Within GGA-PBEsol, the tetragonal (P42/nmc) phase of Hf0.5Zr0.5O2 doped with Sc on 6.25% of cation sites, with 1.56% of the O sites vacant for charge compensation (lattice-matched to the polar phase's (111) plane under 0% biaxial strain, own minimum-energy orientation, cation disorder from a single Hf15Zr15Sc2O63 SQS) (remark: the same calculation in r2SCAN+rVV10 missed its lab check) is found to have a one third of the trace of the static dielectric tensor at fixed strain of 51.5, a static relative permittivity perpendicular to the film plane, strain held fixed, 4-fold axis inclined about 55° to the normal of 52.9, a lowest eigenvalue of the clamped static dielectric tensor of 20.4, an intermediate principal clamped static permittivity ε^S of 62.9 and a highest principal static k value at fixed strain of 71.3.
the tetragonal (P42/nmc) phase of ZrO2 doped with Ba on 3.12% of cation sites, with 1.56% of the O sites vacant for charge compensation (lattice-matched to the polar phase's (111) plane under -3% biaxial strain, own minimum-energy orientation, cation disorder from a single Zr31BaO63 SQS) was studied in DFT-LDA (remark: the same calculation in r2SCAN+rVV10 missed its lab check; the tetragonal cell is distorted, and is tetragonal only on average), where its one third of the trace of the static dielectric tensor at fixed strain equals 37.4, its static relative permittivity perpendicular to the film plane, strain held fixed, 4-fold axis inclined about 55° to the normal equals 49.9, its lowest eigenvalue of the clamped static dielectric tensor equals 18.9, its intermediate principal clamped static permittivity ε^S equals 30.1 and its highest principal static k value at fixed strain equals 63.2.
Within GGA-PBEsol, the Ruddlesden-Popper phase Ca2TiO4 ((001)-oriented film under +2% biaxial strain, space group P42/ncm, axes of the ideal Ruddlesden-Popper cell with a ≤ b, single domain, 0 K, constant strain) (remark: the same calculation in r2SCAN+rVV10 missed its lab check) is found to have a Tr(ε_static)/3 of 221, a static relative permittivity along the film normal of 18.4, a static dielectric constant along a of 322, an εb(0) of 322 and a static k value in the c direction of 18.4.
Within GGA-PBEsol, a rutile-based superlattice of TiO2 and SnO2 layered parallel to the (100) plane (1 and 3 cation planes in turn, stress-free, space group P2, the ideal rutile cell's axes, single domain at 0 K and fixed strain) (remark: the same calculation in r2SCAN+rVV10 missed its lab check; undoped rutile TiO2 comes out much too soft) is found to have a Tr(ε_static)/3 of 17.3, a static εr normal to the layers of 16.2, a static dielectric constant along a of 16.2, an εb(0) of 18.0 and a static k value in the c direction of 17.8.
Within r²SCAN, polar orthorhombic (Pca21) HfO2 with Sr on 3.12% of the cation sites and compensating vacancies on 1.56% of the O sites ((111) film at -1% biaxial strain, one quasi-random Hf31SrO63 cell) (remark: not checked against measurements) is found to have a one third of the trace of the static dielectric tensor at fixed strain of 21.1, a static dielectric constant normal to the film at fixed strain of 22.3, a mean electronic dielectric constant of 4.66, a clamped static relative permittivity along a (long axis) of 18.9, an ε22^S (static) of 22.2 and a static dielectric tensor component ε33 at fixed strain, with 3 along the polar axis c of 22.1.
O-deficient, Nd-doped monoclinic HfO2 (P21/c), 18.8% of cation sites holding Nd and 4.69% of O sites empty for charge neutrality (unstressed, disorder represented by a single Hf26Nd6O61 quasirandom cell) was studied in r²SCAN, where its one third of the trace of the static dielectric tensor at fixed strain equals 18.7, its lowest eigenvalue of the clamped static dielectric tensor equals 16.5, its intermediate principal clamped static permittivity ε^S equals 18.9 and its highest principal static k value at fixed strain equals 20.8.
Within r2SCAN+rVV10, ZrO2 (tetragonal, P42/nmc) with [La] = 6.25% of cation sites, compensating [V_O] = 1.56% of O sites and the dopants filling consecutive cation planes normal to the FE-phase b axis one by one (Zr30La2O63 supercell, zero stress) (remark: this method missed its lab check; the tetragonal cell is distorted, and is tetragonal only on average) is found to have a one third of the trace of the static dielectric tensor at fixed strain of 41.7, a lowest eigenvalue of the clamped static dielectric tensor of 23.0, an intermediate principal clamped static permittivity ε^S of 47.2 and a highest principal static k value at fixed strain of 54.7.
P21/c HfO2 (εxx = εyy = -1% referred to the polar phase's (101) plane, this phase's own lowest-energy orientation) was studied in r2SCAN+rVV10 (remark: not checked against measurements; the monoclinic phase is strongly distorted; functionals disagree widely), where its one third of the trace of the static dielectric tensor at fixed strain equals 48.2, its static permittivity normal to the film (at fixed strain, with its long axis at about 45° to the film's normal, its twofold axis in the film's plane and the normal within its acute angle) equals 31.0, its lowest eigenvalue of the clamped static dielectric tensor equals 15.7, its intermediate principal clamped static permittivity ε^S equals 26.2 and its highest principal static k value at fixed strain equals 102.8.